Calculated properties

Formula & Space group & Method & Result \\
\hline
monoclinic Sb$_{2}$O$_{5}$ & C2/c & diffusion Monte Carlo on cohesion (with LDA's fixed nodes, against r2SCAN) & correction by diffusion Monte Carlo to the cohesive energy 0.06 eV per atom \\
(110)-oriented tetragonal Ti$_{3}$Zn$_{2}$ surface & I4/mmm & DFT-r2SCAN & surface energy 1.83 J/m² \\
(110)-oriented tetragonal Sn$_{3}$Ge surface & P-4m2 & DFT-r2SCAN & surface energy 0.68 J/m² \\
(110)-oriented cubic MgZn$_{3}$O$_{4}$ surface & Pm-3m & DFT-r2SCAN & surface energy 1.43 J/m² \\